DFT results

[DFT (LDA)] Pd3Ir2 (C2/m, monoclinic): D(E) averaged from about 0.4 eV below to about 0.4 eV above EF = 1.212 states/eV per atom
[r2SCAN+SOC] ordered CaLaAl1.5Ga0.5Si2 (Cm, monoclinic): D(E) averaged from about 0.4 eV below to about 0.4 eV above EF = 0.406 states/eV per atom
[r2SCAN+SOC] MoTa5CN5 (P3m1, trigonal): D(E) averaged from about 0.4 eV below to about 0.4 eV above EF = 0.236 states/eV per atom
[BEEF-vdW] Au2InO4 (I41/a), on the lattice of Cu2InO4: D(E) averaged from about 0.4 eV below to about 0.4 eV above EF = 0.418 states/eV per atom
[DFT (LDA)] Cu4CdCaO6 (Pmm2, orthorhombic), (100) biaxial strain, ε∥ = +3%, ε⊥ = 0: D(E) averaged from about 0.4 eV below to about 0.4 eV above EF = 0.300 states/eV per atom
[rev-vdW-DF2] PtZr6Sb2 (P-62m, hexagonal): D(E) averaged from about 0.4 eV below to about 0.4 eV above EF = 0.765 states/eV per atom
[DFT (PBEsol)] NiCo2RuSi8 (P4/mmm, tetragonal), biaxially strained by +3% in the (001) plane: D(E) averaged from about 0.4 eV below to about 0.4 eV above EF = 0.392 states/eV per atom, mean in-plane stress (negative in compression) = 4.029 GPa
[DFT (r2SCAN)] Bi2FeBa3O9 (P-3m1, trigonal), [11-20], [1-100] shear strain component = +2.25%: D(E) averaged from about 0.4 eV below to about 0.4 eV above EF = 0.083 states/eV per atom, spin polarization near the Fermi level = -21.62 %, largest local spin magnetic moment μ_spin = 3.859 Bohr magnetons, strain energy Es = 1.726 meV/atom, shear stress τ = 1.648 GPa
[DFT (r2SCAN)] Rh9NbTa2 (P-3m1, trigonal): D(E) averaged from about 0.4 eV below to about 0.4 eV above EF = 0.555 states/eV per atom
[DFT (PBEsol)] HfBaSbP (Cm, monoclinic): D(E) averaged from about 0.4 eV below to about 0.4 eV above EF = 0.317 states/eV per atom, Voigt–Reuss–Hill shear modulus = 31.88 GPa, Hill Young's modulus EH = 81.65 GPa, highest Γ-point phonon frequency of the simulation cell = 300.4 cm^-1, E_mix (ref. BaHfP2 and BaHfSb2, both R-3m) = 31.56 meV/atom, ν_VRH = 0.281
[HSE03] Al3AuPd5Zr3 (Imm2, orthorhombic): D(E) averaged from about 0.4 eV below to about 0.4 eV above EF = 0.469 states/eV per atom
[DFT (LDA)] CoAs (Pnma, orthorhombic): D(E) averaged from about 0.4 eV below to about 0.4 eV above EF = 0.551 states/eV per atom
[DFT (r2SCAN)] ordered Hf0.25Zr0.75VN (I4mm, tetragonal): D(E) averaged from about 0.4 eV below to about 0.4 eV above EF = 0.423 states/eV per atom
[DFT (PBEsol)] ReFe3TiSc (R3m, rhombohedral) (remark: not the ground state): D(E) averaged from about 0.4 eV below to about 0.4 eV above EF = 1.076 states/eV per atom, spin polarization near the Fermi level = -17.31 %, highest Γ-point phonon frequency of the simulation cell = 354.2 cm^-1, largest local spin magnetic moment μ_spin = 0.868 Bohr magnetons, E_mix (ref. ScTiFe4 and ScTiRe4, both F-43m) = 18.68 meV/atom
[DFT (r2SCAN)] AgMgBa (P4/nmm, tetragonal): D(E) averaged from about 0.4 eV below to about 0.4 eV above EF = 0.723 states/eV per atom, highest Γ-point phonon frequency of the simulation cell = 210.3 cm^-1
[DFT (LDA)] A15 W3Si: D(E) averaged from about 0.4 eV below to about 0.4 eV above EF = 0.421 states/eV per atom
[DFT (PBEsol)] rock-salt SbAl (Fm-3m): D(E) averaged from about 0.4 eV below to about 0.4 eV above EF = 0.501 states/eV per atom, highest Γ-point phonon frequency of the simulation cell = 211.8 cm^-1
[AM05] YGe (P2_1/m, monoclinic): D(E) averaged from about 0.4 eV below to about 0.4 eV above EF = 0.508 states/eV per atom
[DFT (r2SCAN)] Pt4Ir (I4/m, tetragonal): D(E) averaged from about 0.4 eV below to about 0.4 eV above EF = 1.334 states/eV per atom
[DFT (PBEsol)] hexagonal VB2: D(E) averaged from about 0.4 eV below to about 0.4 eV above EF = 0.389 states/eV per atom, Drude ħω_p (rms average over x, y and z) = 6.163 eV, bare in-plane plasma frequency ωp,ab = 5.875 eV, bare c-axis plasma frequency ωp,c = 6.702 eV, ⟨ρλ⟩ (orientational average) = 7.115 10⁻¹⁶ Ω m², in-plane ρλ product = 7.605 10⁻¹⁶ Ω m²
[PBEsol+SOC] Cu3Fe (P4/mmm, tetragonal): D(E) averaged from about 0.4 eV below to about 0.4 eV above EF = 1.037 states/eV per atom, largest local spin magnetic moment μ_spin = 2.676 Bohr magnetons, maximum magnitude of the site-projected orbital moment = 0.086 Bohr magnetons
[hybrid DFT (HSE06)] PdCdAu2 (F222): D(E) averaged from about 0.4 eV below to about 0.4 eV above EF = 0.225 states/eV per atom, highest Γ-point phonon frequency of the simulation cell = 162.8 cm^-1, E_mix (ref. PdAu3 and PdCd3, both I4/mmm) = -135.0 meV/atom
[HSEsol] AuAg (Pmma, orthorhombic): D(E) averaged from about 0.4 eV below to about 0.4 eV above EF = 0.237 states/eV per atom, highest Γ-point phonon frequency of the simulation cell = 171.1 cm^-1
[WC] Al6Ga3ZrHf2 (Fmmm, orthorhombic), at p = 6 GPa: D(E) averaged from about 0.4 eV below to about 0.4 eV above EF = 0.306 states/eV per atom